amorphous SiO<sub>2</sub> with 4.1 OH groups/nm², C atom (in a molecule with no bond to the surface; bonded to 2 H and 2 C) of intact adsorbed Si(nPr)Cl3, coverage 0.69 × 10¹⁴ cm⁻² / HSE06 ΔSCF on r²SCAN+rVV10 geometries (remark: its lab check passed, but had no case like this; one small patch, and a learned potential made the glass; the surface is metastable, as it has a lower form) / C 1s core ionization energy (relative to the vacuum level of the surface with no adsorbate, calibrated using one experimental peak): 290.20 eV
pristine Ir(111), C atom (bonded to 2 H and 2 C; C-C 1.52 Å) of intact adsorbed BuSH, coverage 0.98 × 10¹⁴ cm⁻² / RPBE ΔSCF on r²SCAN+rVV10 geometries (remark: its lab check passed, but had no case like this) / E<sub>B</sub>(C 1s) (E<sub>F</sub> = 0, calibrated to one experimental line): 284.44 eV